Simulation summary

amorphous Si:H at 10 at.% H concentration (cell composition H12Si108), reaction Si-H + H2S → Si-SH + H2 of one molecule with one Si-H bond, at one 1.5 Å bond picked for a low product, with the attacked Si bonded to 1 H and 3 Si, and the leaving H to 1 Si, at the transition state; r²SCAN+rVV10 (remark: a learned potential made the glass); Bader charge of the attacked Si: 0.57 e; Bader charge of the leaving H: -0.52 e; Bader charge of the molecule's S: -0.31 e; Bader charge of the transferred H: 0.20 e